compound & space group & functional & result \\
\hline
Pb$_3$Ga$_{10}$GeO$_{20}$ & C2/m & r2SCAN meta-GGA & elastic constant C$_{11}$ 162 GPa; elastic constant C$_{12}$ 73.3 GPa; elastic constant C$_{13}$ 75.8 GPa; elastic constant C$_{22}$ 189 GPa; elastic constant C$_{23}$ 84.1 GPa; elastic constant C$_{33}$ 187 GPa \\
SrSnO$_3$ & Imma & r2SCAN meta-GGA & elastic constant C$_{44}$ 82.1 GPa; elastic constant C$_{55}$ 49.9 GPa; elastic constant C$_{66}$ 54.6 GPa \\
La$_4$IrIn$_2$ & C2/m & r2SCAN meta-GGA & elastic constant C$_{46}$ -0.2 GPa \\
Y2PtSn2 & C2/m & r2SCAN meta-GGA & elastic constant C$_{46}$ 2.1 GPa \\
Pb2Cd3(SeO3)4I2 & P2/c & r2SCAN meta-GGA & elastic constant C$_{11}$ 51.5 GPa; elastic constant C$_{12}$ 28.1 GPa; elastic constant C$_{13}$ 16.5 GPa; elastic constant C$_{22}$ 82.3 GPa; elastic constant C$_{23}$ 21.6 GPa; elastic constant C$_{33}$ 43.1 GPa \\
Bi$_{12}$O$_{16}$F$_5$ & P$\bar{1}$ & r2SCAN meta-GGA & elastic constant C$_{24}$ 6.9 GPa; elastic constant C$_{25}$ -2.4 GPa; elastic constant C$_{26}$ -11.7 GPa; elastic constant C$_{34}$ 4.8 GPa; elastic constant C$_{35}$ -4.2 GPa; elastic constant C$_{36}$ -5.7 GPa \\
La$_2$OTe$_2$ & Ibam & r²SCAN+rVV10 & elastic constant C$_{44}$ 19.2 GPa; elastic constant C$_{55}$ 32.8 GPa; elastic constant C$_{66}$ 23.2 GPa \\
Fe$_3$Rh$_4$Zn & R$\bar{3}$m & r2SCAN meta-GGA & elastic constant C$_{11}$ 366 GPa; elastic constant C$_{12}$ 143 GPa; elastic constant C$_{13}$ 127 GPa; elastic constant C$_{33}$ 377 GPa; elastic constant C$_{44}$ 93.3 GPa; elastic constant C$_{14}$ -20.3 GPa \\
ZrCuGe & P4/nmm & r2SCAN meta-GGA & elastic constant C$_{11}$ 239 GPa; elastic constant C$_{12}$ 92.5 GPa; elastic constant C$_{13}$ 98.8 GPa; elastic constant C$_{33}$ 240 GPa; elastic constant C$_{44}$ 81.0 GPa; elastic constant C$_{66}$ 121 GPa \\
Ca$_2$LaScSe$_4$ & P2/m & r²SCAN+rVV10 & elastic constant C$_{44}$ 55.7 GPa; elastic constant C$_{55}$ 55.2 GPa; elastic constant C$_{66}$ 42.2 GPa; elastic constant C$_{15}$ -20.1 GPa; elastic constant C$_{25}$ 21.0 GPa; elastic constant C$_{35}$ 0.7 GPa \\
BiFe$_2$SnO$_6$ & P1 & r²SCAN+U & elastic constant C$_{11}$ 261 GPa; elastic constant C$_{12}$ 137 GPa; elastic constant C$_{13}$ 102 GPa; elastic constant C$_{22}$ 277 GPa; elastic constant C$_{23}$ 103 GPa; elastic constant C$_{33}$ 179 GPa \\
La$_6$AsTe$_3$S$_2$ & C2/m & r²SCAN+rVV10 & elastic constant C$_{46}$ 25.0 GPa \\